Rb2NiH4 (space group I4/mmm, no. 139) | r²SCAN | enthalpy of formation: -0.24 eV per atom
AcOBr(100) slab (space group P4/nmm, no. 129), 4.3 Å film | HSE06 | VBM depth below vacuum: 7.44 eV
Ti6PtNiSi8 (space group Pm, no. 6) | LDA | density of electronic states g(E) within roughly 0.4 eV on either side of the Fermi level: 0.605 states/eV per atom
ε-FeSi (space group P2_13, no. 198), tin substituting for iron, 12.5% Sn | WC | total magnetic moment per cell: 1.911 Bohr magnetons | highest spin magnetic moment among all atomic sites: 0.427 Bohr magnetons
Ti8Pd2CoCu (space group C2/m, no. 12) | r²SCAN | volume: 15.4 Å³/atom
MoIr2, (001) thin film, about 11 Å thick ({0001} on the underlying hexagonal axes) | PBEsol | work function φ: 5.12 eV
YbSn3, (111) film, about 11 Å thick, with Pb for the outermost Sn | HSE06 (remark: 4f levels left out) | theoretical band gap Eg: 0.00 eV
CrMn2AuN (space group P2), Sb substituting for Au, 1 in 6 | r²SCAN (remark: doubtful) | substitution energy: 1.07 eV